Computed values

crystal & space group & functional & result \\
\hline
GeHf & No. 225 & r2SCAN meta-GGA & mean coefficient of linear thermal expansion at 100 K 5.2 ppm/°C; mean coefficient of linear thermal expansion at 200 K 7.2 ppm/°C; mean coefficient of linear thermal expansion at room temperature 7.7 ppm/°C; mean coefficient of linear thermal expansion at 400 K 7.9 ppm/°C; mean coefficient of linear thermal expansion at 500 K 8.0 ppm/°C; mean coefficient of linear thermal expansion at 700 K 8.1 ppm/°C \\
barium indate & No. 46 & r2SCAN meta-GGA & mean coefficient of linear thermal expansion at 1000 K 11.3 ppm/°C \\
β1-AlCu3 & No. 225 & r2SCAN meta-GGA & mean coefficient of linear thermal expansion at 1000 K 17.2 ppm/°C \\
PtScSi & No. 62 & r2SCAN meta-GGA & mean coefficient of linear thermal expansion at 100 K 5.1 ppm/°C; mean coefficient of linear thermal expansion at 200 K 7.9 ppm/°C; mean coefficient of linear thermal expansion at room temperature 8.8 ppm/°C; mean coefficient of linear thermal expansion at 400 K 9.1 ppm/°C; mean coefficient of linear thermal expansion at 500 K 9.3 ppm/°C; mean coefficient of linear thermal expansion at 700 K 9.5 ppm/°C \\
rhombohedral aluminum carbide & - & r2SCAN meta-GGA & mean coefficient of linear thermal expansion at 1000 K 8.5 ppm/°C; mean coefficient of linear thermal expansion at 1300 K 8.7 ppm/°C \\
Mg3Ni20P6 & No. 225 & r2SCAN meta-GGA & mean coefficient of linear thermal expansion at 100 K 6.1 ppm/°C; mean coefficient of linear thermal expansion at 200 K 9.9 ppm/°C; mean coefficient of linear thermal expansion at room temperature 11.3 ppm/°C; mean coefficient of linear thermal expansion at 400 K 11.9 ppm/°C; mean coefficient of linear thermal expansion at 500 K 12.2 ppm/°C; mean coefficient of linear thermal expansion at 700 K 12.6 ppm/°C \\
mullite-type Al4Bi2O9 & - & r2SCAN meta-GGA & mean coefficient of linear thermal expansion at 100 K 1.0 ppm/°C; mean coefficient of linear thermal expansion at 200 K 3.0 ppm/°C; mean coefficient of linear thermal expansion at room temperature 4.5 ppm/°C; mean coefficient of linear thermal expansion at 400 K 5.4 ppm/°C; mean coefficient of linear thermal expansion at 500 K 5.9 ppm/°C; mean coefficient of linear thermal expansion at 700 K 6.4 ppm/°C \\
Cu2Nb8O21 & No. 12 & r2SCAN meta-GGA & mean coefficient of linear thermal expansion at 1000 K 6.7 ppm/°C; mean coefficient of linear thermal expansion at 1300 K 6.8 ppm/°C \\
CoGeY & No. 62 & r2SCAN meta-GGA & mean coefficient of linear thermal expansion at 1000 K 12.8 ppm/°C \\
calcium orthostannate & No. 55 & r2SCAN meta-GGA & mean coefficient of linear thermal expansion at 100 K 3.7 ppm/°C; mean coefficient of linear thermal expansion at 200 K 7.8 ppm/°C; mean coefficient of linear thermal expansion at room temperature 9.7 ppm/°C; mean coefficient of linear thermal expansion at 400 K 10.5 ppm/°C; mean coefficient of linear thermal expansion at 500 K 11.0 ppm/°C; mean coefficient of linear thermal expansion at 700 K 11.4 ppm/°C \\
Hf3NZn3 & No. 227 & r2SCAN meta-GGA & mean coefficient of linear thermal expansion at 1000 K 11.4 ppm/°C; mean coefficient of linear thermal expansion at 1300 K 11.6 ppm/°C \\
antifluorite dirhodium phosphide & - & r2SCAN meta-GGA & mean coefficient of linear thermal expansion at 1000 K 8.7 ppm/°C; mean coefficient of linear thermal expansion at 1300 K 8.8 ppm/°C \\